Zr2RhGe in P21/m, no. 11
functional: r2SCAN meta-GGA
mean bond length between the Rh site and its 9 nearest neighbours: 2.780 angstrom